First-principles data

HSE03 run on Mo3Pd2N (space group P4_132, cubic) finished: density of states within about 0.4 eV of the Fermi level = 0.426 states/eV per atom
MS-PBEl run on HfRh3Ge2 (space group P6_3/mmc, hexagonal) finished: density of states within about 0.4 eV of the Fermi level = 0.303 states/eV per atom
HSE run on Zr4PN2 (space group Cmcm, orthorhombic), neutral phosphorus vacancy defect (Vac_P), 28 atoms per supercell finished: density of states within about 0.4 eV of the Fermi level = 0.368 states/eV per atom
GGA-PBEsol run on LaSn2O6 (space group I-42m, tetragonal) finished: density of states within about 0.4 eV of the Fermi level = 0.739 states/eV per atom
r²SCAN+D3(BJ) run on Na3N (space group Pm-3m, cubic), neutral nitrogen vacancy defect (Vac_N), 32 atoms per supercell finished: density of states within about 0.4 eV of the Fermi level = 0.212 states/eV per atom
r²SCAN+SOC run on BaAu2AlSn (space group P4/nmm, tetragonal) finished: density of states within about 0.4 eV of the Fermi level = 0.434 states/eV per atom
DFT-LDA run on Mg2Y (space group I4_1/amd, tetragonal) finished: density of states within about 0.4 eV of the Fermi level = 1.036 states/eV per atom
DFT-LDA run on La8Sb5Te (space group I-4), neutral Sb vacancy (site 1 of 2), 28-atom cell finished: density of states within about 0.4 eV of the Fermi level = 1.069 states/eV per atom
HSE run on Ti2CrRh2CoAl2 (space group P-4m2, tetragonal), ruthenium dopant on a rhodium site (Ru_Rh) (site 1 of 2), 1 in every 8 substituted finished: density of states within about 0.4 eV of the Fermi level = 0.206 states/eV per atom, net spin moment of the cell = 19 μB, largest spin moment on one atom = 3.455 μB
BEEF-vdW run on Ti3MoAl2 (space group P-3m1), neutral Al vacancy, 54-atom cell finished: density of states within about 0.4 eV of the Fermi level = 0.667 states/eV per atom
r²SCAN run on Y2PdGa (space group P2_1/m, monoclinic), copper dopant on a palladium site (Cu_Pd), 1 in every 8 substituted finished: density of states within about 0.4 eV of the Fermi level = 0.624 states/eV per atom
GGA-PBEsol run on Cr3Si (space group Pm-3n), Mg substituting for Si, 1 in 8 finished: density of states within about 0.4 eV of the Fermi level = 0.674 states/eV per atom